DFT results

r²SCAN+rVV10//rev-vdW-DF2 gives the reaction HfCpNCl2* → HfCpNCl* + Cl* on Hf/N-terminated HfN(100) (remark: this method puts whole depositions too far uphill) an energy of reaction with all species adsorbed separately of -0.26 eV. r²SCAN ΔSCF on r²SCAN+rVV10 geometries predicts that a Cl atom (bonded to Ga of the surface) of reacted Cl2 (split into Cl (on N) and Cl (on Ga)) on clean (10-10) surface of GaN (coverage 1.01 × 10¹⁴ cm⁻²) (remark: its lab check passed, but had no case like this; other products may be lower) has a Cl 2p3/2 core ionization energy (relative to the vacuum level of the surface with no adsorbate, calibrated using one experimental peak) of 203.40 eV. harmonic transition-state theory on optB88-vdW//rev-vdW-DF2 gives the reaction AlH(CH3)Cl* → AlH(CH3)* + Cl* on Al/Cu-terminated θ-CuAl2(101) (remark: the same calculation in rev-vdW-DF2 missed its lab check on barriers) a lg(k_fwd/s⁻¹) at 200 °C of 11.6, a lg(k_fwd/s⁻¹) at 300 °C of 11.8, a lg(k_fwd/s⁻¹) at 400 °C of 12.0, a log₁₀(k_−1/s⁻¹), reverse step, per site with θ = 1 for each reacting adsorbate, T = 300 °C of 11.7 and a log10 γ at 300 °C, γ = reaction probability per gas-surface collision of 0.0. HSE06 + transition-state theory with a kT/h prefactor gives threefold-coordinated Si atom bonded to two Si and one O, close to the SiO₂/Si(001) interface (1.2 Å into the Si from interface 1, total charge +1, reaction: Si-H + H on an anion → bare Si + H2) (remark: one path at one site in one model; the reactants have a lower arrangement; this method missed its lab check) a log10(k_f/s⁻¹) with zero-point energy correction at 125 °C of 3.6 and a log10(k_f/s⁻¹) with zero-point energy correction at 400 °C of 7.7. HSE06+D3(BJ) gives V_O + H near the interface of amorphous Al₂O₃ on single-layer WSe₂ (z = 1.7 Å into amorphous Al₂O₃, with z = 0 at interface 1) (remark: one site in one model; not checked against measurements) a binding energy (positive if bound) relative to interstitial H 4.8 Å into the amorphous Al2O3 (Fermi level at mid-gap of monolayer WSe2) of 0.59 eV and a binding energy (positive if bound) relative to interstitial H 4.8 Å into the amorphous Al2O3 (Fermi level at the CBM of monolayer WSe2) of 0.20 eV. DD-PBE0 on HSE06 geometries predicts that N on the O site complexed with Si on the Hf site in HfO₂ (Pca2₁, no. 29) (charge 0, spin 1/2, on the O site with 3 Hf at a mean 2.10 Å, about C1 symmetry, nucleus: O with 1 Si at 1.73 Å and 2 Hf at 2.19 to 2.46 Å, 2.4 Å from the atom with the most spin) (remark: this charge is never the stable one; the electron may be partly the host's own) has an isotropic hyperfine parameter a for ¹⁷O of -29.5 MHz, an anisotropic ¹⁷O hyperfine coupling constant b (A∥ = a + 2b) of -12.7 MHz, a ¹⁷O quadrupolar coupling constant C_Q of -4.04 MHz and a site spin magnetisation (Voronoi-cell integration) of 0.072 electrons. r²SCAN + one-dimensional multiphonon theory with HSE06 coupling gives Sb on the Zn site in OZn (M_tot = 1 μ_B at q = +2, M_tot = 0 μ_B at q = +1) (remark: one charge is never the lowest (negative U); such values missed their lab check badly, and real capture can be far faster) a direct non-radiative multiphonon capture cross-section for holes at 300 K, defect initially in charge state +1 of 7.6e-20 cm². r²SCAN+rVV10 gives initially bare InP(110), after adsorbing 2.7 F per nm² (1.47 nm² cell) (remark: a rebuilt layer, which a real surface needn't reach; this method missed its lab check on level shifts) a vacuum level offset between the modified and unmodified surfaces (modified minus unmodified), referenced to the bulk-like region of the slab of 1.05 eV. HSE06 gives a V_Si(H)_3 complex in the near-interface region of Si₄O₅N₂ on Si(001) (1.0 Å from interface 1 on the Si side) (remark: one site in one model; not checked against measurements) a binding energy (positive if bound) relative to 3 separate atoms of interstitial H 5.5 Å into the Si (Fermi level at the VBM of Si) of 4.11 eV, a binding energy (positive if bound) relative to 3 separate atoms of interstitial H 5.5 Å into the Si (Fermi level at mid-gap of Si) of 5.63 eV and a binding energy (positive if bound) relative to 3 separate atoms of interstitial H 5.5 Å into the Si (Fermi level at the CBM of Si) of 5.65 eV. r²SCAN on r²SCAN+rVV10 geometries predicts that a C atom (in a molecule with no bond to the surface; bonded to 4 C) of intact adsorbed dicobalt hexacarbonyl tert-butylacetylene on hydroxylated α-Al₂O₃(0001) surface with 15.3 bridging OH groups per nm² (coverage 0.73 × 10¹⁴ cm⁻²) has a Bader charge on C in the ground state of 0.13 e, a final-state Bader charge of C, including the core-hole charge of -0.99 e and a change in adsorbate Bader electron population from the ground state to the core-hole state (overestimates electron transfer) of 0.05. r2SCAN gives vanadium interstitial in amorphous Ti₄₇N₃₃O₂₀ (starting positions at the largest voids, after relaxation, mean over sites) (remark: this method missed its lab check; a learned potential made the glass; an estimate, as the glass settled further at some sites; single hops understate the barrier to diffusion) an insertion energy at the transition state of the easiest hop, with respect to bulk V of 1.36 eV. PBEsol on HSE06 geometries predicts that Mg on In's site next to Si on In's site in bixbyite In2O3 (Ia-3) (charge +1, spin 1/2, on the In site with 6 O at a mean 2.18 Å and the In site with 6 O at a mean 2.19 Å, about C1 symmetry, nucleus: In with 6 O at 2.12 to 2.29 Å, 2.24 Å from the atom with the most spin) (remark: a lower, rearranged state exists; the isotropic part lacks core polarization) has an isotropic hyperfine coupling constant a_iso for ¹¹⁵In of -69.2 MHz and an axial component of the ¹¹⁵In hyperfine tensor, (A∥ − a_iso)/2 of -2.23 MHz. r²SCAN+rVV10 predicts that RP-phase Sr₄Zr₃O₁₀ ((001)-oriented film under 0% biaxial strain, space group P21/c, axes of the ideal Ruddlesden-Popper cell with a ≤ b) (remark: not checked against measurements; the Ruddlesden-Popper cell can't hold tilts that may lower it) has a lattice parameter along the a axis of 4.107 Å, a cell parameter along the b axis of 4.107 Å, a lattice constant c of 29.092 Å, a volume per formula unit of 245.32 Å3, a mean angle subtended at a shared anion by adjacent octahedral cations of 157.0 ° and a largest departure of a unit-cell angle from 90° of 0.3 °. r2SCAN predicts that an In atom (with a share of the trapped electrons; neighbours O at 2.15, 2.21, 2.26, 2.41 and 2.58 Å; nearest metal Ga at 2.79 Å; 1.75 Å from the defect) at an O vacancy (charge 0; the missing O was bonded to 2 In and 1 Ga; nearest metals Ga at 1.5 Å, In at 1.8 Å, In at 2.3 Å, Ga at 3.4 Å and Ga at 3.4 Å) in amorphous In-Ga-O with In:Ga = 1:2 (remark: a learned potential made the glass) has a defect-induced increase in the s-electron population of the atom's sphere of 0.11. PBEsol gives the band of the antisymmetric N-H stretch of weakly hydrogen-bonded NH2 bonded to Si (4 modes per cell) at the reacting site before the step Ru(chd)(CO)3 → Ru(chd)(CO)2* + CO (chd = 1,3-cyclohexadiene) on (0001) face of beta-Si₃N₄ carrying 6.0 NH₂ sites and 6.0 NH sites per nm² (computational cell 1.5 nm² in area) (remark: not checked against measurements; rough, from few k-points) an I_IR per cell (in-plane, x + y) of 140 km/mol. r²SCAN+rVV10 predicts that a bilayer of WSSe (S-W-Se from the bottom) on WSSe (Se-W-S from the bottom) with its upper layer shifted 5/12 of the cell's long diagonal from AbA AbA stacking (under a vertical pressure of 8 GPa, sites lettered from the bottom, anions in capitals, AbA BcB is at 1/3) (remark: not checked against measurements) has a relative stacking enthalpy (AbA BcB set to zero) of 31.68 meV per unit cell, a vdW gap d_vdW (atomic plane to atomic plane) of 2.636 Å and a ΔV (top vacuum − bottom vacuum) of -106.2 mV.